[r²SCAN] Tl2SiO5 (110) (#58) (remark: perhaps lowered by a distortion): surface energy per unit area = 0.6 J/m2
[r2SCAN+U] NaCrV4O12 (#15): density = 3.88 g/cm3, energy relative to competing phases = 16 meV per atom